Simulation summary

Formula & Space group & Case & Theory & Workfunction [eV] \\
\hline
NiPdGe2 & Pmn21 & (100) surface, 3.5 Å film & r²SCAN & 5.0 \\